CaHf2ZrN4 (space group P63/mmc), (10-12) surface by DFT (r2SCAN) → surface formation energy 2.07 J/m²
La2GaAlO6 (space group R-3) by hybrid DFT (HSE06) → theoretical band gap 5.76 eV